Ca1 Cs1 N3 O6 (space group R3, No. 146) | r²SCAN0+SOC | calculated E$_{gap}$ 5.84 eV